With DFT-PBEsol, we obtain for La4HfAs5 [No. 79] a lattice constant a of 9.379 angstrom, a lattice constant c of 5.973 angstrom, a crystallographic density Dx of 7.008 g/cc, a mean NN distance of 2.860 angstrom and a smallest interatomic separation of 2.768 angstrom. With DFT-HSE06, we obtain for NaTl2AlF6 [No. 225] a lattice constant a of 8.416 angstrom, a crystallographic density Dx of 6.381 g/cc, a mean NN distance of 2.115 angstrom and a smallest interatomic separation of 1.828 angstrom. Calculations on the point defect Pb_Al (site 1 of 2) in Ni9Al3C [No. 123] (8.33% Pb) with DFT-r2SCAN yield a lattice constant a of 3.679 angstrom, a lattice constant c of 10.52 angstrom, a doped-site bond distance d_avg, averaged over the 12 nearest neighbours of 2.624 angstrom and a relative variation of the volume per atom of 1.713 %. Calculations on ordered Cs0.4Li0.6Br [No. 12] with DFT-HSE06 yield a lattice constant a of 15.78 angstrom, a cell parameter along the b axis of 4.394 angstrom, a lattice constant c of 10.15 angstrom, a crystallographic density Dx of 3.568 g/cc, a mean NN distance of 2.758 angstrom and a cell angle beta (conventional cell) of 114.9 deg. Calculations on the point defect Mn_Fe (site 2 of 2) in angelellite (Fe4As2O11) [No. 2] (1 in 8) with DFT-r2SCAN (remark: not the ground state) yield a lattice constant a of 5.043 angstrom, a cell parameter along the b axis of 6.566 angstrom, a lattice constant c of 6.600 angstrom, a doped-site bond distance d_avg, averaged over the 6 nearest neighbours of 2.018 angstrom and a relative variation of the volume per atom of -0.024 %. Calculations on the point defect Al_Zn (site 1 of 3) in MgLa2Zn4Si3 [No. 21] (1 in 12) with DFT-r2SCAN yield a lattice constant a of 5.981 angstrom, a cell parameter along the b axis of 5.996 angstrom, a lattice constant c of 10.75 angstrom, a doped-site bond distance d_avg, averaged over the 4 nearest neighbours of 2.552 angstrom and a relative variation of the volume per atom of 0.329 %. With DFT-r2SCAN, we obtain for BaCu2Si [No. 59] a lattice constant a of 4.190 angstrom, a cell parameter along the b axis of 6.627 angstrom, a lattice constant c of 6.083 angstrom, a crystallographic density Dx of 5.752 g/cc, a mean NN distance of 2.613 angstrom and a smallest interatomic separation of 2.426 angstrom. With DFT-r2SCAN, we obtain for HgSnAs2 [No. 122] a lattice constant a of 6.161 angstrom and a lattice constant c of 12.03 angstrom.